First-principles data

Sm1 Zn2 in Imma by phonons alone in r²SCAN, at 300 K -> mean free path of conduction electrons at 300 K with the r2SCAN meta-GGA 2.9 nm
Cu1 Sc1 Se2 in C2/m by ensemble Monte Carlo (on r²SCAN's valleys corrected by HSE06) (remark: with imaginary phonons left out, with couplings borrowed from higher states) -> mean electron velocity over the first 50 nm of travel (E = 20 kV/cm) 0.10 10⁷ cm/s, electron drift velocity at 20 kV/cm 0.106 10⁷ cm/s
(211) epsilon-dititanium nitride surface in P4_2/mnm by DFT-r2SCAN -> surface energy γ 2.7 J m⁻²
K1 O3 Pd2 in R-3m by HSE06, with r²SCAN's spin-orbit correction -> computed band gap energy Eg of the photodiode material 1.72 eV
O3-NaScO2 in R-3m by G0W0 with the Bethe-Salpeter equation (from r²SCAN) (remark: estimated for the indirect exciton, with the direct one at 6.37 eV) -> computed optical energy gap from BSE on top of G0W0 5.67 eV
Al2 Mo3 Nb3 in R32 by phonons alone in r²SCAN, at 300 K -> r2SCAN electron mean free path at 300 K, including any spin-orbit correction 1.4 nm, r2SCAN electron-phonon resistivity at 300 K, SOC-corrected where applicable 118.18 uOhm cm
trirutile LiFe2F6 in P4_2nm, temperature: 300 by DFT-HSE06 (remark: without scattering by spins) -> BTE-calculated κ_latt in the direction of easiest heat flow at 300 K (DFT-HSE06) 2.84 W/(m K), κL,avg (300 K, isotopically pure, BTE, HSE06) 2.58 W/(m K), lattice thermal conductivity along the a axis at 300 K from the Boltzmann transport equation with HSE06 2.84 W/(m K), b-axis lattice thermal conductivity at 300 K (HSE06, phonon BTE) 2.84 W/(m K), c-axis lattice thermal conductivity at 300 K from the Boltzmann transport equation with HSE06 2.05 W/(m K)
Al1 La3 O6 in R-3 by DFT-HSE06 -> computed energy band gap 5.4 eV
Bi1 C1 Ti3 in Cmcm by the bands' velocities (r²SCAN, with PBEsol's spin-orbit correction) -> Drude plasma frequency calculated with r2SCAN 2.89 eV
SbTe2 in P-3m1, start: r²SCAN by G₀W₀@r²SCAN -> inelastic lifetime τ of 2 eV electrons in the G0W0 approximation 15.4 fs, electron inelastic mean free path λ at 2 eV in the G0W0 approximation 9.8 nm, hot-hole lifetime at 2 eV (G0W0) 3.4 fs, inelastic mean free path (IMFP) of 2 eV holes from G₀W₀ 2.9 nm, electron inelastic mean free path λ at 5 eV in the G0W0 approximation 2.4 nm
zinc blende ZnS in F-43m by r²SCAN's bands fitted to HSE06's (with spin-orbit coupling) -> HSE06 band gap of the underlying bands, including spin–orbit coupling 3.41 eV
Na1 O2 Tl1 in R-3m by DFT-r2SCAN -> ρ_calc 8.02 g/cm3, formation energy with respect to competing phases -151 meV atom⁻¹, cohesive energy per atom 3.42 eV/atom